DFT results

[r²SCAN] K3MnO4 in I-42m: atomic volume = 18.2 A^3/atom
[r²SCAN] (112̄4) KAuTe surface in P6₃/mmc: surface energy γ = 0.24 J/m²
[r²SCAN] Fe2Pt3Al in Cmmm, (010) surface: surface energy γ = 1.98 J/m²
[r2SCAN+U] La₉Ni₅O₁₉ in Fmm2, interstitial boron: volume change on inserting one B atom = 11.1 Å³, M_tot(host cell + one B atom) − M_tot(host cell) = 2.34 Bohr magnetons
[r²SCAN] ordered Sr₅.₇₅Ca₀.₂₅HfO₈ in Cmmm: G-modulus = 59 GPa, Young modulus = 147 GPa
[r2SCAN+rVV10] (101̄) Sc₅O₇ surface in C2/m: surface energy γ = 1.19 J/m²
[r²SCAN] BaCrTeO₆ in C2: highest magnetic moment on any atom = 1.64 Bohr magnetons, magnetization = 0.00 T, energy gain of the FM state over the most stable alternative spin configuration = -4 meV per magnetic atom
[HSE06] ErAlGeO₅ in Pbam (remark: 4f levels left out): calculated smallest direct band-gap energy Eg,dir = 5.93 eV, calculated electronic band gap Eg with SOC included = 5.92 eV
[r2SCAN+U] CaMo₂O₄ in Fd3̄m: magnetization M = 0.00 μ_B/atom
[r²SCAN] LaPdSn₂ in Cmcm: magnetization M = 0.00 μ_B/atom
[r2SCAN+U] SrV₄O₉ in P4/n: mass density = 3.89 g/cm³, energy relative to the most stable decomposition products = 17 meV atom⁻¹
[r²SCAN] Ba₃Cd₂Sn₃ in Cmcm: atomic volume = 34.0 A^3/atom
[r2SCAN+rVV10] CuBe2GaSe4 in I-42m, (101) surface: surface energy γ = 0.74 J/m²
[r²SCAN] SmCuZnAs₂ in P3m1: bulk modulus K = 85 GPa
[r2SCAN+U] Sr₁₂Co₆Si₁₁O₃₉(CO₃) in P1: atomic volume = 13.9 A^3/atom
[r2SCAN+rVV10] Mo₃I₈ in P3̄m1: bulk modulus K = 22 GPa